HSE06 gives near-interfacial aluminum vacancy in the Al₂O₃/Al₀.₂₅Ga₀.₇₅N(0001) system (6.0 Å inside Al₀.₂₅Ga₀.₇₅N from its Ga-polar (0001) interface with Al₂O₃ (interface 1), bonded to 4 N) (remark: one site in one model; the defect moves or rebonds away from this site; this method missed its lab check) a thermodynamic transition level ε(+3/0) relative to the valence band maximum of amorphous Al₂O₃ of 1.30 eV and a trap level (+3/0) below EC of a-Al₂O₃ of 4.14 eV.
TASK predicts that O vacancy with 2 added H atoms near the amorphous Al₂O₃/amorphous SiO₂ interface (distance from interface 1 into the amorphous SiO₂: 0.5 Å) (remark: one site in one model; a metastable level in HSE06; the passivant doesn't stay bonded at the defect; a nearby site is lower; a lower state of another sort isn't counted; the same calculation in HSE06 missed its lab check) has a thermodynamic transition level ε(+1/0) relative to the valence band maximum of amorphous Al₂O₃ of 0.23 eV.
HSE06 predicts that O interstitial near the o-Hf₀.₅Zr₀.₅O₂(100)/a-Al₂O₃ interface (0.6 Å into the orthorhombic Hf0.5Zr0.5O2 from interface 1, bonded to 1 Al + 1 Hf + 1 O + 1 Zr at charge +2, bonded to 1 Al + 1 Hf + 1 Zr at charge -2) (remark: one site in one model; a metastable level; the defect moves or rebonds away from this site; this method missed its lab check) has a thermodynamic transition level ε(0/-1) relative to the valence band maximum of amorphous Al₂O₃ of 2.53 eV, a trap level (0/-1) below EC of a-Al₂O₃ of 2.91 eV, an ε(-1/-2) − E_VBM (orthorhombic Hf₀.₅Zr₀.₅O₂) of 2.09 eV, a (-1/-2) charge transition level relative to the o-Hf₀.₅Zr₀.₅O₂ CBM, measured downward of 3.48 eV, a thermodynamic transition level ε(-1/-2) relative to the valence band maximum of amorphous Al₂O₃ of 1.77 eV and a trap level (-1/-2) below EC of a-Al₂O₃ of 3.67 eV.